{"compound": "amorphous Al₂O₃ surface bearing 7.2 OH groups per nm²", "system": "reaction O-H* + SiMe(NMe2)3 → O-SiMe(NMe2)2* + HNMe2 (SiMe(NMe2)3 = tris(dimethylamino)(methyl)silane), supercell area of 1.11 nm²", "method": "r2SCAN+rVV10", "remark": "one patch of a glass that a learned potential made; the slab has a lower form", "H–N separation at the saddle point for the bond that forms [Å]": 1.18, "Si–O separation at the saddle point for the bond that forms [Å]": 2.85, "dTS(O–H) of the bond cleaved in the reaction [Å]": 1.31, "dTS(Si–N) of the bond cleaved in the reaction [Å]": 1.85, "lower bound on ν_imag of the transition state [cm⁻¹]": 199, "zero-point energy difference between the transition state and the separated reactants [eV]": 0.09}
{"compound": "amorphous Si3N4 with 4.3 NH2 and 4.3 NH per nm²", "system": "reaction iPrOH → OiPr* + H* (by O-H scission, opening one of the surface's Si-N bonds; iPrOH = isopropanol), 1.16 nm² cell", "method": "r2SCAN+rVV10", "remark": "one patch of a glass that a learned potential made; the slab has a lower form", "H–N separation at the saddle point for the bond that forms [Å]": 1.03, "O–Si separation at the saddle point for the bond that forms [Å]": 2.40, "dTS(O–H) of the bond cleaved in the reaction [Å]": 1.78, "dTS(N–Si) of the bond cleaved in the reaction [Å]": 1.91, "lower bound on ν_imag of the transition state [cm⁻¹]": 169, "zero-point energy difference between the transition state and the separated reactants [eV]": 0.02}
{"compound": "bare TiN(100)", "system": "reaction C6H6N* + H2O → aniline + OH* at a full inhibitor layer of aniline (bound by aniline → C6H6N* + ½ H2; 4.5 per nm²), 1.78 nm² cell", "method": "r2SCAN+rVV10", "H–N separation at the saddle point for the bond that forms [Å]": 1.33, "dTS(O–H) of the bond cleaved in the reaction [Å]": 1.19, "dTS(N–Ti) of the bond cleaved in the reaction [Å]": 2.13, "lower bound on ν_imag of the transition state [cm⁻¹]": 902, "zero-point energy difference between the transition state and the separated reactants [eV]": 0.01}
{"compound": "amorphous Si2N2O with 1.7 NH2, 3.4 OH and 3.4 NH per nm²", "system": "reaction AsH3 → AsH2* + H* (with the H going to the surface's N or O, opening one of the surface's Si-N bonds), 1.18 nm² cell", "method": "r2SCAN+rVV10", "remark": "one patch of a glass that a learned potential made; the slab has a lower form", "H–N separation at the saddle point for the bond that forms [Å]": 1.03, "As–Si separation at the saddle point for the bond that forms [Å]": 3.09, "dTS(As–H) of the bond cleaved in the reaction [Å]": 2.80, "dTS(N–Si) of the bond cleaved in the reaction [Å]": 1.92, "lower bound on ν_imag of the transition state [cm⁻¹]": 85, "zero-point energy difference between the transition state and the separated reactants [eV]": 0.14}
{"compound": "amorphous HfO₂ surface bearing 6.7 OH groups per nm²", "system": "reaction O-H* + Ti(NMe2)4 → O-Ti(NMe2)3* + HNMe2 (Ti(NMe2)4 = tetrakis(dimethylamido)titanium), supercell area of 1.19 nm²", "method": "r2SCAN+rVV10", "remark": "one patch of a glass that a learned potential made; other bonds change too", "H–N separation at the saddle point for the bond that forms [Å]": 1.29, "Ti–O separation at the saddle point for the bond that forms [Å]": 3.22, "dTS(O–H) of the bond cleaved in the reaction [Å]": 1.20, "dTS(Ti–N) of the bond cleaved in the reaction [Å]": 2.04, "lower bound on ν_imag of the transition state [cm⁻¹]": 711, "zero-point energy difference between the transition state and the separated reactants [eV]": 0.06}
{"compound": "α-cristobalite SiO₂(101) with 4.9 single Si-OH groups per nm²", "system": "reaction O-Hf(NEtMe)3* + H2Se → O-Hf(NEtMe)2(SeH)* + HNEtMe (co-reactant's ligand exchange; following O-H* + Hf(NEtMe)4 → O-Hf(NEtMe)3* + HNEtMe; the grafted Hf is bonded to one O and one OH of the surface), surface supercell of 1.63 nm²", "method": "r2SCAN+rVV10", "R(H-N) in the transition-state geometry, new bond [Å]": 1.37, "R(Hf-Se) in the transition-state geometry, new bond [Å]": 4.27, "TS bond length of the Se–H bond that is cleaved [Å]": 1.73, "TS bond length of the Hf–N bond that is cleaved [Å]": 2.13, "lower bound on ν_imag at the transition state [cm⁻¹]": 592}
{"compound": "hydroxylated monoclinic ZrO2(-111), with 4.5 bridging OH per nm²", "system": "reaction C6H6N* + H2 → aniline + H* at a full inhibitor layer of aniline (bound by aniline + OH* → C6H6N* + H2O; 2.3 per nm²), 1.33 nm² cell", "method": "r2SCAN+rVV10", "H–N separation at the saddle point for the bond that forms [Å]": 1.30, "H–Zr separation at the saddle point for the bond that forms [Å]": 2.26, "transition-state distance of the cleaved H-H bond [Å]": 1.00, "lower bound on ν_imag of the transition state [cm⁻¹]": 888}